First-principles data

With derived from the RPA on formation and cohesion (on r2SCAN's orbitals), we obtain for LaO3Y [Cm] a formation energy per O atom by the RPA of -6.20 eV.
With derived from the RPA on formation and cohesion (on r2SCAN's orbitals), we obtain for Ba2HfO4 [I4/mmm] a formation energy per O atom by the RPA of -6.03 eV.